(11-20) BInP2 surface (space group P3m1, trigonal), 3.7 Å thick by GGA-PBEsol (remark: doubtful: it includes the strain energy of another functional's geometry) → specific surface energy 0.20 J/m²